| Compound | Symmetry | Functional | ΔH_mix relative to InGaAs₂ (Cm) and AlGaAs₂ (Cm) [meV/atom] |
|---|---|---|---|
| Al1 As6 Ga3 In2 | Cm | r²SCAN | 9.079 |